DFT results

Within r2SCAN, Ca$_4$Mg$_3$Zn$_2$ (C2/m, No. 12) is found to have an unscreened Drude plasma energy of 3.81 eV, an unscreened plasma energy (minimum over polarisation directions) of 2.98 eV, a lowest plasmon energy of 10.16 eV, a localised surface plasmon Q factor (−ε$_1$/ε$_2$) for 633 nm light of 1.4, an α$_s$ (opaque sample) of 24 % and a luminous transmittance T$_{lum}$ for a 10 nm thin film of 42 %.

Within r2SCAN, LaTiIr (P4/nmm, No. 129) is found to have an unscreened Drude plasma energy of 4.33 eV, an unscreened plasma energy (minimum over polarisation directions) of 4.10 eV, a lowest plasmon energy of 11.97 eV, an α$_s$ (opaque sample) of 46 %, a luminous transmittance T$_{lum}$ for a 10 nm thin film of 28 % and a width of the hyperbolic region of 0.00 eV.

Within r2SCAN, Ba$_2$Zn$_5$Si (Cmcm, No. 63) is found to have an unscreened Drude plasma energy of 2.39 eV, an unscreened plasma energy (minimum over polarisation directions) of 2.10 eV, a lowest plasmon energy of 10.57 eV, a localised surface plasmon Q factor (−ε$_1$/ε$_2$) for 633 nm light of 0.50, an α$_s$ (opaque sample) of 40 % and a luminous transmittance T$_{lum}$ for a 10 nm thin film of 31 %.

Within r²SCAN+rVV10, Ti$_2$NbS$_6$ (C2/m, No. 12) is found to have an unscreened Drude plasma energy of 2.86 eV, an unscreened plasma energy (minimum over polarisation directions) of 1.20 eV, a lowest plasmon energy of 7.78 eV, a threshold photon energy ħω_ib for interband absorption of 0.53 eV, an α$_s$ (opaque sample) of 63 % and a luminous transmittance T$_{lum}$ for a 10 nm thin film of 47 %.

Sr$_2$CuAu$_4$Ga$_3$ (P$\bar{4}$m2, No. 115) was studied in r2SCAN, where its unscreened Drude plasma energy equals 5.16 eV, its unscreened plasma energy (minimum over polarisation directions) equals 4.32 eV, its lowest plasmon energy equals 10.61 eV, its localised surface plasmon Q factor (−ε$_1$/ε$_2$) for 633 nm light equals 0.76, its α$_s$ (opaque sample) equals 31 % and its luminous transmittance T$_{lum}$ for a 10 nm thin film equals 28 %.

EuFe4Al8 (I4/mmm) was studied in r2SCAN, where its unscreened Drude plasma energy equals 3.71 eV, its unscreened plasma energy (minimum over polarisation directions) equals 3.02 eV, its lowest plasmon energy equals 16.70 eV, its α$_s$ (opaque sample) equals 43 %, its luminous transmittance T$_{lum}$ for a 10 nm thin film equals 29 % and its width of the hyperbolic region equals 0.00 eV.

Within r2SCAN, NpB12 (Fm-3m) is found to have an unscreened Drude plasma energy of 3.88 eV, an α$_s$ (opaque sample) of 55 %, a luminous transmittance T$_{lum}$ for a 10 nm thin film of 30 % and an interband ε$_2$ averaged over 800–2500 nm of 11.

Cu$_2$Co$_3$PdSe$_8$ (R3m, No. 160) was studied in r2SCAN, where its unscreened Drude plasma energy equals 2.82 eV, its unscreened plasma energy (minimum over polarisation directions) equals 2.76 eV, its lowest plasmon energy equals 19.98 eV, its α$_s$ (opaque sample) equals 49 %, its luminous transmittance T$_{lum}$ for a 10 nm thin film equals 26 % and its width of the hyperbolic region equals 0.00 eV.